Formula & Symmetry & Case & Method & Remark & Volume difference from the pure host crystal per yttrium atom [Å³] \\
\hline
GaAs & F$\bar{4}$3m, No. 216 & periodically ordered alloy containing 1 Y_Ga per 8 Ga lattice sites, neutral Ga$_{7}$YAs$_{8}$ supercell, space group F$\bar{4}$3m & r2SCAN & good to about 1 Å³ & 23.8 \\